Simulation summary

When CsTlTiO3 in Cmcm, orthorhombic is calculated with r²SCAN shifted to the HSE06 gap, the onset of direct absorption at 1 per μm is 4.47 eV, the calculated onset above band gap is 0.43 eV, the onset of direct absorption at 10 per μm is 4.72 eV, the direct absorption at 589 nm is 0.00 per μm and the efficiency of an ideal solar cell 0.5 μm thick by direct absorption is 0.0 %.
We ran r2SCAN on SrPdTeO6 in P312, trigonal and found that its electron density of states mass is 4.7 m_e, its effective density of conduction states at 300 K is 2.5e+20 per cm³, its distance to the next conduction band is 0.39 eV, its hole mass is 5.0 m_e, its hole density of states mass is 6.7 m_e and its effective density of valence states at 300 K is 4.3e+20 per cm³.
When FeV2(PO4)3 in P-1, triclinic is calculated with r²SCAN+U, the elastic constant (C44) is 63.0 GPa, the elastic constant (C55) is 54.4 GPa, the elastic constant (C66) is 54.8 GPa, the elastic constant (C14) is 1.8 GPa, the elastic constant (C15) is -7.1 GPa and the elastic constant (C16) is 6.2 GPa.
We ran r2SCAN on Ca2InGa7 in P-4m2 and found that its field gradient Vzz (Ca) is 0.76 ×10²¹ V/m², its field gradient's asymmetry (Ca) is 0.08, its quadrupole coupling size (Ca) is 0.750 MHz, its highest NQR line (Ca) is 0.161 MHz, its field gradient Vzz (In) is -8.80 ×10²¹ V/m² and its field gradient's asymmetry (In) is 0.00.
When Li2Ni(CO3)2 in P2_1/c, monoclinic is calculated with HSE06, the sizes of the largest moments within atomic spheres (Ni) is 1.71 μB.
When Ni2CuZn in P4/mmm, tetragonal is calculated with r2SCAN, the resistivity times mean free path along worst axis is 14.4 ×10⁻¹⁶ Ω m².
When ordered In3.75Ga0.25Sn in P4/mmm, tetragonal is calculated with r2SCAN, the states at Fermi level with spin-orbit coupling is 0.37 per eV per atom.
When K3MoO4 in Pmn21 is calculated with r²SCAN+U, the effective density of valence states at 300 K is 7.7e+20 per cm³ and the distance to the next valence band of its spin is 0.00 eV.
We ran r²SCAN+rVV10 on Bi5Se8 in F-43m, cubic and found that its plasma frequency is 0.91 eV, its rms Fermi velocity is 1.20 ×10⁵ m/s and its resistivity times mean free path is 74.1 ×10⁻¹⁶ Ω m².
When La2YNi2 in P4/mbm, tetragonal is calculated with r2SCAN, the field gradient Vzz (La) is 8.50 ×10²¹ V/m², the field gradient's asymmetry (La) is 0.24, the quadrupole coupling size (La) is 42.3 MHz, the highest NQR line (La) is 9.02 MHz, the field gradient Vzz (Y) is 2.00 ×10²¹ V/m² and the field gradient's asymmetry (Y) is 0.00.
When Sc2MgMn in P4/mmm, tetragonal is calculated with r2SCAN, the bulk modulus is 56 GPa.
When Ni2CuSb in I4/mmm, tetragonal is calculated with r2SCAN, the interband ε2 (3 eV) is 11 and the interband ε2 (5 eV) is 9.5.
When Mg2WMoO6 in P1 is calculated with r²SCAN+U, the calculated band gap is 1.66 eV.
When Ca3TaNb2N6 in C2/m, monoclinic is calculated with r2SCAN, the interband ε2 (3 eV) is 7.3 and the interband ε2 (5 eV) is 3.9.
When RhSi3P3 in P2_1, monoclinic is calculated with r2SCAN, the mean Bader charge (Rh) is -0.62 e, the mean Bader charge (Si) is 1.59 e and the mean Bader charge (P) is -1.38 e.
When Ca2GeO4 in P2_1/c, monoclinic is calculated with r2SCAN, the formation energy is -2.76 eV per atom.
When C14H14N2O5 in P-1, triclinic is calculated with r²SCAN+rVV10, the distance to the next valence band is 0.01 eV.
When RhPt6Zn in P4/mmm, tetragonal is calculated with r2SCAN, the calculated band gap is 0.00 eV.
We ran r2SCAN on Ag2Al3 in P-1, triclinic and found that its states at the Fermi level is 0.31 per eV per atom.
When SrAu2Sn in P6_3/mmc, hexagonal is calculated with r2SCAN, the elastic constant (C11) is 100 GPa, the elastic constant (C12) is 58.4 GPa, the elastic constant (C13) is 38.2 GPa, the elastic constant (C33) is 49.1 GPa and the elastic constant (C44) is 25.7 GPa.
We ran r²SCAN+rVV10 on Cs2PuBr4 in I4/mmm and found that its formation energy is -1.92 eV per atom.
We ran r²SCAN+rVV10 on CsK2Pb2Br7 in Imm2, orthorhombic and found that its energy above hull is 62 meV/atom, its cohesive energy is 3.09 eV/atom, its density is 4.28 g/cm³ and its formation energy with spin-orbit coupling is -1.448 eV/atom.
When NaAgMg2Br6 in C2/c, monoclinic is calculated with r²SCAN+rVV10, the energy above hull is 77 meV/atom, the cohesive energy is 3.08 eV/atom and the density is 3.76 g/cm³.
When K2Cu2PaSe4 in C2/m, monoclinic is calculated with r²SCAN+rVV10, the electron density of states mass is 2.2 m_e, the effective density of conduction states at 300 K is 8.1e+19 per cm³, the distance to the next conduction band of its spin is 0.20 eV, the hole density of states mass is 21 m_e, the effective density of valence states at 300 K is 2.4e+21 per cm³ and the distance to the next valence band of its spin is 0.53 eV.
We ran r2SCAN on AgZr4S8 in R-3m and found that its absorption of a small sphere in water (400 to 700 nm) is 8.6 μm²/μm³ and its absorption of a small sphere in water (700 to 1350 nm) is 0.66 μm²/μm³.
We ran r²SCAN+U shifted to the HSE06 gap on SrMgCoF6 in P-31c, trigonal and found that its refractive index at long wavelengths is 1.43, its electronic permittivity is 2.05, its refractive index at 589 nm is 1.44, its birefringence at long wavelengths is 0.008, its birefringence at 589 nm is 0.009 and its Abbe number is 93.
When Y2ScAlN in P4/mmm is calculated with r2SCAN, the resistivity times mean free path along worst axis is 20.3 ×10⁻¹⁶ Ω m².
When Fr2AuBr in R-3m, rhombohedral is calculated with r²SCAN+rVV10, the nearest neighbours (Fr–Au) is 3.64 Å and the nearest neighbours (Fr–Br) is 3.67 Å.
We ran r2SCAN on KTlGe2O6 in C2/c, monoclinic and found that its mean Bader charge (K) is 0.86 e, its mean Bader charge (Tl) is 1.72 e, its mean Bader charge (Ge) is 2.48 e and its mean Bader charge (O) is -1.26 e.
When In7Cl9 in Pa-3 is calculated with r²SCAN+rVV10, the electron density of states mass is 1.2 m_e, the effective density of conduction states at 300 K is 3.2e+19 per cm³, the distance to the next conduction band is 0.19 eV, the hole mass is 1.3 m_e, the hole density of states mass is 1.8 m_e and the effective density of valence states at 300 K is 6.3e+19 per cm³.
We ran r2SCAN on CuAu4ZnAl2 in R-3m, rhombohedral and found that its mean Bader basin volume (Cu) is 11.3 Å³, its mean Bader basin volume (Au) is 21.9 Å³, its mean Bader basin volume (Zn) is 11.1 Å³ and its mean Bader basin volume (Al) is 6.7 Å³.
When Nb6CoRu5 in C2/m, monoclinic is calculated with r2SCAN, the mean Bader charge (Nb) is 1.07 e, the mean Bader charge (Co) is -0.63 e and the mean Bader charge (Ru) is -1.15 e.